DFT results

Sn7GeS2Se4Te2 (I4mm) by PET-OMat-S (machine-learned potential) (remark: doubtful: the cell and its end members may not have kept one structure) -> ΔH_mix relative to Sn4SSe2Te (P4mm) and Ge4SSe2Te (P4mm) 8.331 meV per atom